First-principles data

| formula | space group | method | atomic volume [A^3/atom] |
|---|---|---|---|
| Hg$_{2}$MgSe$_{3}$ | Cm, #8 | N12 | 28.2 |